DFT results

Compound & Case & Method & Remark & Result \\
\hline
HfO$_{2}$(001) (monoclinic, aminated, 3.8 bridging NH$_{2}$ + 3.8 bridging OH per nm²) & surface N atom (bonded to 2 H and Hf, and to Sn of the adsorbate; 0.5 Å above the adsorbate-free surface's top heavy atom) beside reacted Sn(NMe2)4 (turned into C8H25N4Sn (with H from the slab, on Hf and N)), surface coverage 0.95 nm⁻² & r²SCAN on r²SCAN+rVV10 geometries & the surface is metastable, as it has a lower form; other products may be lower & Bader charge of N (ground state) -1.38 e; Bader charge of N (with the core hole, counting its charge) -1.30 e \\
aqueous conversion of [Y(C6H4O2)2(H2O)4]⁻ (square antiprismatic, singlet, ligand bound by 4 phenolic O) to [Y(C6H4O2)2(H2O)3]⁻ (pentagonal bipyramidal, singlet, ligand bound by 4 phenolic O) & balanced by liquid water; ligand, in any protonation state: catecholate & ωB97M-V/SMD//B3LYP-D4 with no outer waters & not checked against measurements & standard Gibbs energy change at 25 °C -9.2 kJ/mol \\